Computed values

| crystal | space group | case | method | remark | result |
|---|---|---|---|---|---|
| o-HfO₂ (Pca2_1) anion-codoped with N (1.56% of the anion sites) and H (1.56% of the anion sites) | - | stress: 0, cell: Hf₃₂O₆₂NH, polarization switching: homogeneous, path: via tetragonal | DFT-r2SCAN | the same calculation in r2SCAN+rVV10 missed its lab check; real films switch at far lower fields | Ec,int from the path's maximum slope, forward direction 18.6 MV/cm; ideal coercive field from the steepest point of the switching energy profile, backward 17.8 MV/cm |
| C at an outer N lattice site in unsupported single-layer WSi₂N₄ | - | - | r2SCAN+rVV10 + spin-orbit coupling | a shallow level, mostly set by the cell's size; depends on the cell's size; such values missed their lab check | (0/-) acceptor level above the valence band 0.39 eV; (0/-) acceptor level below the conduction band 1.83 eV; vacuum-referenced (0/-1) charge transition level -4.82 eV |
| the reaction NiCp(NO)* → Ni(NO)* + (Cp)* on Si-terminated NiSi2(111) precovered with 15.6 Ni per nm² | - | 1.15 nm² cell | optB88-vdW//rev-vdW-DF2 | the same calculation in rev-vdW-DF2 missed its lab check on clean surfaces' barriers; the surface itself rearranges; the clean surface was searched harder than the layer; it binds differently on the clean surface | ETS(covered) − ETS(clean), both relative to the gas phase -0.45 eV |
| GaN | - | complex of a substitutional As impurity at the N site and a N-site vacancy, M_tot = 1 μ_B at q = +2, M_tot = 0 μ_B at q = +1 | HISS | one charge is never the lowest (negative U) | configuration-coordinate difference ΔQ between the q = +2 and q = +1 equilibrium geometries 3.29 amu^½ Å; ΔR_max between charge states +2 and +1 0.24 Å |
| luzonite-type AlGa₃As₄ | - | C interstitial defect, chemically ordered alloy | DD-RSH-CAM | a lower state may be missing; a charge may not be stable; this method missed its lab check | (-/2-) double acceptor level above the valence band 1.64 eV; (-/2-) double acceptor level below the conduction band 0.25 eV |
| the reaction NiCp(NO)* → Ni(NO)* + (Cp)* on Al/Ni-terminated NiAl(110) precovered with 10.7 H per nm² | - | 0.94 nm² cell | RPBE//rev-vdW-DF2 | the barrier may be too high, as the path starts above the reactants' lowest state; the saddle has no imaginary mode on a rigid slab; the layer rearranges into a higher form than its reference, and a lower one may exist; the clean surface was searched harder than the layer | ETS(covered) − ETS(clean), both relative to the gas phase 1.83 eV |
| Hf₀.₅Zr₀.₅O₂ in the tetragonal P42/nmc structure with Gd replacing 12.5% of the cations, charge-balanced by vacancies on 3.12% of the O sites | - | Hf₁₄Zr₁₄Gd₄O₆₂ SQS supercell, one configuration, matched to the polar phase's (111) plane at 0% biaxial strain, own lowest-energy orientation | r2SCAN+rVV10 | this method missed its lab check; the tetragonal cell is distorted, and is tetragonal only on average; nearer to cubic than to tetragonal | energy difference from the polar Pca2_1 film, E − E_film(Pca2_1) -22.3 meV per formula unit |
| NH₃* → NH₂* + H* on Mo(321) precovered with 6.3 I/nm² | - | slab cell with a surface area of 1.11 nm² | RPBE//rev-vdW-DF2 | the barrier may be too high, as the path starts above the reactants' lowest state; the layer rearranges into a higher form than its reference, and a lower one may exist | forward activation barrier from the adsorbed reactant 1.36 eV; activation barrier for the back reaction starting from separately adsorbed products 1.88 eV; ETS(covered) − ETS(clean), both relative to the gas phase 0.92 eV |
| substrate-free single-layer h-BN | - | one impact of a neutral 25 eV Ar atom, θ = 0°, impact parameters 0.71 Å to the topmost B and 0.73 Å to the topmost N, T = 0 K, depth z positive into the slab from the highest host atom, z < 0 above it | r2SCAN molecular dynamics | one trajectory, not a mean | potential energy change at 81.5 fs 11.46 eV; potential energy change at 110.1 fs 11.57 eV; potential energy change at 150.4 fs 10.83 eV; potential energy change at 192.3 fs 11.03 eV |
| initially bare cubic TaN(100), after adsorbing 5.2 O per nm² | - | 0.77 nm² cell | r2SCAN+rVV10 | a rebuilt layer, which a real surface needn't reach; the starting surface has a lower form | initial mean Bader charge of surface Ta later bonded to 2 added O 1.90 e; final-state mean Bader charge of surface tantalum bonded to 2 added O 2.49 e; initial mean bond distance to back-bonded N neighbours, intact bonds, for surface Ta that takes up 2 added O 2.203 Å; mean Ta–N back-bond length after modification, intact back bonds of surface Ta bonded to 2 added O 2.025 Å |
| Mo₃Si | Pm3̄n | Nb impurity, rich limits from the elemental reference phases or the onset of spontaneous vacancy formation, neglecting secondary compound phases | optB86b-vdW on r2SCAN geometries | not checked against measurements | Mo-rich equilibrium activation enthalpy of interstitial diffusion, with its most stable site as the zero of energy 8.89 eV; Si-rich equilibrium activation enthalpy of interstitial diffusion, with its most stable site as the zero of energy 9.29 eV |
| aqueous cleavage of the Sn-O bond of Sn(OH)3-OSn(OH)2CH3 (a cluster model of a tin-oxo resist) by water | - | model with 3 extra explicit waters, bond hydrolysis in pure water | PBE0-D3(BJ)/SMD//B3LYP-D4 | this method missed its lab check; includes the metal's uptake of water; the metal may hold too few waters; forms with a further bridge, which can be much lower, were left out | Gibbs energy ΔG of the post-reactive complex relative to the reactants at infinite separation (25 °C) -27.8 kJ/mol |
| InAlP₂:Cd (P-4m2, [Cd] = 3.4×10²⁰ cm⁻³, 3.12% of Al sites) | - | ordered alloy phase, periodic dopants in the neutral charge state, undoped r2SCAN lattice vectors, spin-orbit effects omitted | DFT-r2SCAN | not checked against measurements | hole Fermi energy (Ev − EF) with the acceptors replaced by host atoms and their holes compensated by jellium 0.151 eV |
| bare Pt(111) substrate | - | ordered monolayer of the phosphonic acid C12H27O3P (R-PO(OH)2 → RPO3H* + ½ H2, R = dodecyl), Γ = 3.75 molecules nm⁻², 1/cell | rev-vdW-DF2 | not checked against measurements | monolayer formation energy per molecule from the uncoated substrate and the vapor (negative values favorable) -1.78 eV; ΔE_rxn per unit area (vs uncoated surface + gas, negative if exothermic) -6.7 eV/nm²; work function Φ of the uncoated substrate 5.99 eV |
| rutile TiO2 with 2 Ga for Ti and 1 Mo for Ti in 16 formula units | - | lowest arrangement found, stress-free, space group Fmm2, the ideal rutile cell's axes a ≤ b, single domain at 0 K and fixed strain | DFT (LDA) | the same calculation in r2SCAN+rVV10 missed its lab check; functionals disagree on whether it's polar; the cell is polar, so this may be a frozen ferroelectric's response; undoped rutile TiO2 comes out much too soft | mean static dielectric constant ε0 351; static dielectric constant along a 418; static dielectric constant along b 418; static dielectric constant along c 217 |
| cleavage of the Ti–O bond by aqueous H₂PO₄⁻ in the Ti(OH)₃-OTi(OH)₃ cluster model of TiO₂ | - | 3 extra explicit H2O, [etchant] = 1 M, incoming ligand coordinates to the metal first | ωB97M-V/C-PCM//B3LYP-D4 | this method missed its lab check; includes the metal's uptake of water; the metal may hold too few waters; forms with a further bridge, which can be much lower, were left out | ΔG(separated reactants → reactant complex) at 25 °C -22.6 kJ/mol; ΔG of the intermediate vs. separated reactants (bond intact, new ligand other than H2O on the metal, 25 °C) -53.7 kJ/mol; relative free energy of TS2 at 25 °C (Ti-O cleavage, separated reactants taken as zero) 2.3 kJ/mol; Gibbs energy ΔG of the post-reactive complex relative to the reactants at infinite separation (25 °C) -9.3 kJ/mol |
| amorphous ternary oxide containing gallium and zinc in a mole ratio of 1 to 5 | - | Zn atom (bonded to 3 O and 1 H; to 4 O without the defect; 1.90 Å from the defect) at an O vacancy holding one H (charge +1; as H on metal; the missing O was bonded to 1 Ga and 3 Zn; nearest metals Zn at 1.7 Å, Zn at 2.1 Å, Zn at 2.2 Å, Ga at 3.0 Å and Zn at 3.4 Å) | LAK on r2SCAN geometries | such values missed their lab check; a learned potential made the glass | ⁶⁷Zn quadrupole coupling constant (C_Q) 33.5 MHz |
| β-Si₃N₄ | - | substitutional Re impurity at the Si site, charge 0, spin 1/2, about Cs symmetry, nucleus: Si with 4 N at 1.72 to 1.73 Å, 5.28 Å from the atom with the most spin, mean of 2 alike | DD-PBE0 on HSE06 geometries | the isotropic part lacks core polarization | A_iso(²⁹Si) -2.50 MHz; silicon-29 dipolar hyperfine coupling constant (A∥ − A_iso)/2 -0.29 MHz |
| TiC | Fm-3m | Li on Ti's site | DFT-r2SCAN | - | QTAIM atomic charge q(Li) 0.84 e; local magnetic moment on Li 0 μB; relaxation volume 4.9 Å³; minimum Li-C distance 1.89 Å |
| clean wurtzite ZnO(101̄0) | - | surface O atom (bonded to Zn, and to Si of the adsorbate; 1.3 Å above the adsorbate-free surface's top heavy atom) beside the adsorbed product of the step SiH3* → SiH2* + H* (earlier: SiH3(NiPr2) dissociates at its bond to NiPr2), adsorbed at a surface density of 0.75 × 10¹⁴ per cm² | r2SCAN+rVV10 | the product may have lower forms | d(O–Zn) 1.93 Å; O(surface)-Si(adsorbate) bond distance 1.59 Å |
| amorphous In-Zn oxide (In:Zn = 1:3) | - | Zn atom (bonded to 4 O at 1.94 to 2.10 Å) (the lower in coupling of 2 such), defect-free, quenched sample 5 | DFT-r2SCAN | such values missed their lab check; a learned potential made the glass; the sign means little, as η is near 1 | ⁶⁷Zn quadrupole coupling constant (C_Q) -20.4 MHz; ηQ 0.99 |
| Ge | - | complex of a B substitutional and a Si substitutional, C_3v configuration in the -1 charge state, lattice constants fixed at measured values | DFT-r2SCAN | - | length of the B–Si bond at the defect center in a supercell of 64 lattice sites with single-k-point sampling 2.087 Å; total spin magnetic moment 0 μB |
| H interstitial near the interfaces of a HfO₂/SiO₂/Si(001) gate stack | - | a-SiO₂, 0.5 Å from interface 4 (bottom Si(001) face against SiO₂), 1 O neighbours for q = +1, 1 Si neighbours for q = -1 | DFT-HSE06 | one site in one model; shallow levels aren't counted; its depth differs with its charge | equilibrium trap charge state with EF at Ev of Si 1 e; equilibrium charge state at EF = EC in Si -1 e |
| wurtzite BeO | - | substitutional F impurity at the O site, spin-polarized, total moment 1 μB at charge state -2 and 0 μB at charge state -3, not the lowest-energy structure but a metastable one at charge state -3 | DD-r2SCAN | one charge is never the lowest (negative U) | (2-/3-) triple acceptor level above the valence band 10.22 eV; (2-/3-) triple acceptor level below the conduction band 1.50 eV |
| surface step Ru(CO)₄* + O* → Ru(CO)₃* + CO₂* on an Ru(0001) slab carrying 5.0 preadsorbed O atoms per nm² | - | slab cell with a surface area of 1.59 nm² | r2SCAN+rVV10//rev-vdW-DF2 | the same calculation in rev-vdW-DF2 missed its lab check on clean surfaces' barriers; a ligand is bound by another atom than usual; the barrier may be too low, as DFT didn't follow the whole path; DFT didn't follow the whole path | activation energy relative to the separately adsorbed reactants 1.84 eV |
| gas-phase conversion of Nb(NH₂)₂F₃ to Nb(NH₂)₃F₂ via protonolysis by NH₃ with release of HF | - | - | ωB97X-D3(BJ) | - | reacting Nb-F bond length in reactant 1 1.88 Å; Mayer bond order in reactant 1 of the Nb–F bond involved in the reaction 0.97; Nb Hirshfeld charge (first reactant) 1.02 e; length of the reacting H–N bond in the second reactant 1.01 Å; Mayer bond order of the reacting H-N bond in the second reactant 1.00 |
| bixbyite In₂O₃ | - | complex of a substitutional Ti impurity at the In site and an In-site vacancy, on In bonded to 6 O at 2.18 Å on average and In bonded to 6 O at 2.19 Å on average, magnetization 1 μB per cell at charge -1 and 0 μB per cell at charge -2, not the lowest-energy form at charge -1 | DD-r2SCAN | one charge is never the lowest (negative U); the host also self-traps holes; such values missed their lab check | photoluminescence linewidth at 0 K for recombination of a valence-band hole with the defect in charge state -2 0.45 eV |
| hydroxylated monoclinic HfO₂(1̄11) surface (2.3 terminal OH/nm², 2.3 bridging OH/nm²) | - | N atom (in C7H12NOZr; bonded to 2 C and Zr, and to Hf of the surface) of the adsorbed product of the step O-Zr(C5H5)(NMe2)2* + H2O → O-Zr(C5H5)(NMe2)(OH)* + HNMe2 (earlier: ZrCp(NMe2)3 binds at O-H and loses NMe2 as HNMe2), adsorbed at a surface density of 0.76 × 10¹⁴ per cm² | PBEsol ΔSCF on r2SCAN+rVV10 geometries | its lab check passed, but had no case like this; the product may have lower forms | N 1s binding energy (referenced to the vacuum level of the adsorbate-free surface, calibrated to one measured line) 403.23 eV |
| gaseous SnCl(OEt) | - | name: chloro(ethoxo)tin | binary-encounter-Bethe (BEB) theory on G0W0 levels//ωB97X-D3(BJ) | not checked against measurements | energy of the electron-impact ionisation cross-section maximum 70 eV |
| (213̄1)-twin boundary in A3-structured Ti | - | - | RPBE | not checked against measurements; may depend on the cell's size; the boundary is a wide layer | ideal work of separation 3.10 J/m² |
| gas-phase dissociative electron attachment e⁻ + Mo(NtBu)F → MoF⁻ + NtBu | - | - | CCSD(T)//ωB97X-D3(BJ) | not checked against measurements; some of this molecule's thresholds have a large triples correction; a ground state's spin is unsure | thermodynamic energy threshold E_thr at 0 K 4.21 eV |
| product complex of the gas-phase abstraction Ir(MeCp)(chd) + O → Ir(cyclo[CH2CHCHCHCHCH])(MeCp) + OH | - | triplet; chd: 1,3-cyclohexadiene | r2SCAN-D4//ωB97X-D3(BJ) | not checked against measurements | ΔH(298 K) relative to separated reactants -275.9 kJ/mol |